Q: What does PBE give for diplatinum silicide (#139) (8 GPa)?
A: The in-plane ρ_0 × λ (⊥ c) is 17.23 10⁻¹⁶ Ω m² and the ρλ along the c-axis is 6.198 10⁻¹⁶ Ω m².

Task: estimate the PBEsol result for Sn2O (#164).
Answer: in-plane ρ_0 × λ (⊥ c) 7.648 10⁻¹⁶ Ω m² and ρλ along the c-axis 11.85 10⁻¹⁶ Ω m²

Task: estimate the r2SCAN result for Ti2MoCN2 (I4/mmm).
Answer: in-plane ρ_0 × λ (⊥ c) 5.563 10⁻¹⁶ Ω m², ρλ along the c-axis 49.15 10⁻¹⁶ Ω m², Poisson's ratio (Voigt–Reuss–Hill average) 0.247, aggregate compressional wave velocity V_P 9.250 km/s, isotropic aggregate V_S 5.361 km/s and θ_D from the mean sound velocity 827.4 K

Task: estimate the PBEsol result for 9R lithium (#166).
Answer: in-plane ρ_0 × λ (⊥ c) 9.543 10⁻¹⁶ Ω m² and ρλ along the c-axis 9.745 10⁻¹⁶ Ω m²

Q: What does PBEsol give for rocksalt zirconium nitride (biaxial ε_∥ = +1.2%, (001) plane)?
A: The in-plane ρ_0 × λ (⊥ c) is 6.794 10⁻¹⁶ Ω m², the ρλ along the c-axis is 6.579 10⁻¹⁶ Ω m², the elastic strain energy is 6.651 meV/atom and the average in-plane stress (tensile positive) is 7.149 GPa.

Task: estimate the PW91 result for ZnPt (#187).
Answer: in-plane ρ_0 × λ (⊥ c) 7.681 10⁻¹⁶ Ω m² and ρλ along the c-axis 7.214 10⁻¹⁶ Ω m²

Q: What does PBEsol give for CsS2 (#139)?
A: The in-plane ρ_0 × λ (⊥ c) is 34.83 10⁻¹⁶ Ω m² and the ρλ along the c-axis is 10.33 10⁻¹⁶ Ω m².

Task: estimate the PBEsol result for hcp yttrium (biaxial ε_∥ = +1.5%, (0001) plane).
Answer: in-plane ρ_0 × λ (⊥ c) 14.90 10⁻¹⁶ Ω m², ρλ along the c-axis 6.168 10⁻¹⁶ Ω m², elastic strain energy 3.620 meV/atom and average in-plane stress (tensile positive) 1.266 GPa

Q: What does PBEsol give for AlCu3 (#187)?
A: The in-plane ρ_0 × λ (⊥ c) is 11.28 10⁻¹⁶ Ω m² and the ρλ along the c-axis is 9.651 10⁻¹⁶ Ω m².

Task: estimate the r2SCAN result for hcp zinc (#194).
Answer: in-plane ρ_0 × λ (⊥ c) 10.63 10⁻¹⁶ Ω m² and ρλ along the c-axis 7.765 10⁻¹⁶ Ω m²

Task: estimate the r2SCAN result for TaVC2 (#187).
Answer: in-plane ρ_0 × λ (⊥ c) 11.33 10⁻¹⁶ Ω m² and ρλ along the c-axis 5.843 10⁻¹⁶ Ω m²

Q: What does r2SCAN give for Ta3Ru2Ga (P4/mmm)?
A: The in-plane ρ_0 × λ (⊥ c) is 10.37 10⁻¹⁶ Ω m², the ρλ along the c-axis is 36.19 10⁻¹⁶ Ω m², the Poisson's ratio (Voigt–Reuss–Hill average) is 0.330, the aggregate compressional wave velocity V_P is 4.711 km/s, the isotropic aggregate V_S is 2.371 km/s and the θ_D from the mean sound velocity is 313.2 K.

Task: estimate the PBEsol result for NaCl-type scandium monosulfide (under biaxial strain of +3% in the (111) plane, other dimensions fixed).
Answer: in-plane ρ_0 × λ (⊥ c) 9.027 10⁻¹⁶ Ω m², ρλ along the c-axis 9.003 10⁻¹⁶ Ω m², elastic strain energy 22.23 meV/atom and average in-plane stress (tensile positive) 6.454 GPa

Task: estimate the PBEsol result for dicalcium nitride (#166).
Answer: in-plane ρ_0 × λ (⊥ c) 21.93 10⁻¹⁶ Ω m² and ρλ along the c-axis 248.1 10⁻¹⁶ Ω m²

Task: estimate the PBEsol result for hcp Sc (P63/mmc).
Answer: in-plane ρ_0 × λ (⊥ c) 13.60 10⁻¹⁶ Ω m² and ρλ along the c-axis 5.096 10⁻¹⁶ Ω m²

Q: What does r2SCAN give for L12 MgAg3 (Pm-3m) (-1.6% biaxial strain in the (001) plane)?
A: The in-plane ρ_0 × λ (⊥ c) is 8.646 10⁻¹⁶ Ω m², the ρλ along the c-axis is 8.326 10⁻¹⁶ Ω m² and the average in-plane stress (tensile positive) is -1.079 GPa.

Q: What does PBEsol give for AgCuAl3 (P3m1)?
A: The in-plane ρ_0 × λ (⊥ c) is 12.68 10⁻¹⁶ Ω m², the ρλ along the c-axis is 13.47 10⁻¹⁶ Ω m², the Poisson's ratio (Voigt–Reuss–Hill average) is 0.367, the aggregate compressional wave velocity V_P is 5.178 km/s, the isotropic aggregate V_S is 2.372 km/s and the θ_D from the mean sound velocity is 315.9 K.

Task: estimate the r2SCAN result for SiTaC2 (R-3m).
Answer: in-plane ρ_0 × λ (⊥ c) 11.85 10⁻¹⁶ Ω m² and ρλ along the c-axis 9.128 10⁻¹⁶ Ω m²

Task: estimate the r2SCAN result for fluorite-type CoSi2 (Fm-3m) (-0.75% uniaxial strain along [001]).
Answer: in-plane ρ_0 × λ (⊥ c) 9.262 10⁻¹⁶ Ω m², ρλ along the c-axis 9.448 10⁻¹⁶ Ω m², elastic strain energy 0.305 meV/atom and uniaxial normal stress (compression negative) -1.099 GPa

Q: What does r2SCAN give for YGa2 (P6/mmm)?
A: The in-plane ρ_0 × λ (⊥ c) is 14.00 10⁻¹⁶ Ω m² and the ρλ along the c-axis is 18.80 10⁻¹⁶ Ω m².

Task: estimate the PBEsol result for TiTa2Al (#123) (fixed TiW2Al cell).
Answer: in-plane ρ_0 × λ (⊥ c) 9.165 10⁻¹⁶ Ω m² and ρλ along the c-axis 8.185 10⁻¹⁶ Ω m²

Task: estimate the PBEsol result for AgCuRu (P3m1) (on the lattice of AgCuAl).
Answer: in-plane ρ_0 × λ (⊥ c) 6.134 10⁻¹⁶ Ω m² and ρλ along the c-axis 9.184 10⁻¹⁶ Ω m²

Q: What does PBEsol give for AlB2-type ScB2 (P6/mmm)?
A: The in-plane ρ_0 × λ (⊥ c) is 9.116 10⁻¹⁶ Ω m² and the ρλ along the c-axis is 10.95 10⁻¹⁶ Ω m².

Q: What does PBEsol give for palladium ditelluride (#164) (biaxial ε_∥ = -1.2%, (0001) plane)?
A: The in-plane ρ_0 × λ (⊥ c) is 12.57 10⁻¹⁶ Ω m², the ρλ along the c-axis is 13.04 10⁻¹⁶ Ω m², the elastic strain energy is 2.627 meV/atom and the average in-plane stress (tensile positive) is -1.486 GPa.

Q: What does PBEsol give for CaCuO2 (#123)?
A: The in-plane ρ_0 × λ (⊥ c) is 12.27 10⁻¹⁶ Ω m² and the ρλ along the c-axis is 851.2 10⁻¹⁶ Ω m².

Task: estimate the r2SCAN result for TaNb3 (#123).
Answer: in-plane ρ_0 × λ (⊥ c) 4.473 10⁻¹⁶ Ω m² and ρλ along the c-axis 4.259 10⁻¹⁶ Ω m²

Task: estimate the PBE+D3(BJ) result for beta′-MgAg (under biaxial strain of +4.5% in the (001) plane, other dimensions fixed).
Answer: in-plane ρ_0 × λ (⊥ c) 9.430 10⁻¹⁶ Ω m², ρλ along the c-axis 9.428 10⁻¹⁶ Ω m², elastic strain energy 31.12 meV/atom and average in-plane stress (tensile positive) 5.854 GPa

Q: What does PBEsol give for alpha-magnesium (under biaxial strain of +1.5% in the (0001) plane, other dimensions fixed)?
A: The in-plane ρ_0 × λ (⊥ c) is 9.692 10⁻¹⁶ Ω m², the ρλ along the c-axis is 9.176 10⁻¹⁶ Ω m², the elastic strain energy is 2.854 meV/atom and the average in-plane stress (tensile positive) is 1.272 GPa.

Task: estimate the vdW-DF-cx result for AlB2-type vanadium diboride.
Answer: in-plane ρ_0 × λ (⊥ c) 7.772 10⁻¹⁶ Ω m² and ρλ along the c-axis 6.354 10⁻¹⁶ Ω m²

Task: estimate the PBEsol result for TiWN2 (#187).
Answer: in-plane ρ_0 × λ (⊥ c) 27.30 10⁻¹⁶ Ω m² and ρλ along the c-axis 73.57 10⁻¹⁶ Ω m²

Q: What does PBEsol give for CaC2-type lanthanum dicarbide (under biaxial strain of +2% in the (001) plane, other dimensions fixed)?
A: The in-plane ρ_0 × λ (⊥ c) is 14.76 10⁻¹⁶ Ω m², the ρλ along the c-axis is 9.429 10⁻¹⁶ Ω m², the elastic strain energy is 8.995 meV/atom and the average in-plane stress (tensile positive) is 4.131 GPa.

Task: estimate the r2SCAN result for Mo2RuCu (#99) (fixed Ti2RuCu cell).
Answer: in-plane ρ_0 × λ (⊥ c) 9.287 10⁻¹⁶ Ω m² and ρλ along the c-axis 10.77 10⁻¹⁶ Ω m²